Computed values

CsSbCl6 (R-3), +2.4% biaxial strain in the (0001) plane, other dimensions held by mBEEF -> strain energy per atom 1.786 meV/atom, mean in-plane normal stress in the tension-positive convention 0.528 GPa
Pt3Al (Pm-3m), -1.6% biaxial strain in the (110) plane by HISS+SOC -> DOS within ~0.2 eV of E$_{F}$ 0.441 states/eV per atom, mean Fermi velocity ⟨v$_{F}$⟩ 4.482 10⁵ m/s, strain energy per atom 9.416 meV/atom, mean in-plane normal stress in the tension-positive convention -6.988 GPa